First-principles data

compound, symmetry, case, functional, remark, result
SnTe₂, P6₃mc, -, PBE+D3(BJ), doubtful, density of states within about 0.2 eV of the Fermi energy 0.535 states/eV per atom
ZrVGe₂, Cmmm, under 5 GPa, DFT-PBE, -, atomic volume 16.2 Å³/atom
Cu₂NiCo, Pmm2, +2% axial strain in the [100] direction, WC, -, density of states within about 0.2 eV of the Fermi energy 0.922 states/eV per atom; spin polarization around the Fermi energy -55.81 %; largest single-site spin moment (m_max) 1.718 μB
YAgGe, P-62m, "-3% uniaxial strain along [11-20], other dimensions held", DFT-PBEsol, "doubtful: the k-mesh, or the interpolation on it, may be too coarse", density of states within about 0.2 eV of the Fermi energy 0.141 states/eV per atom
Al₅Nb, R3̄c, -, PET-OMat-S (machine-learned potential), -, C44 88.27 GPa
TiZrPb₂O₆, P4/mmm, "input structure: Cmmm, No. 65", MACE-MPA-0 (machine-learned potential), -, E − E(P4/mmm) 0.00 meV atom⁻¹
Ge₅Si₃, P3m1, "(0001) biaxial strain, ε = +1.2%", DFT-r2SCAN, -, E(ε) − E(0) 3.654 meV atom⁻¹; ⟨σ∥⟩ (tension positive) 2.354 GPa
Hf₂S₃Se, P3m1, -, rev-vdW-DF2, -, calculated bandgap energy 0.46 eV